At the HSE06+D3 level, defect chalcopyrite CdIn<sub>2</sub>Te<sub>4</sub> shows a calculated band gap of 1.72 eV. Measurements on it find a band gap of 1.15 eV (indirect).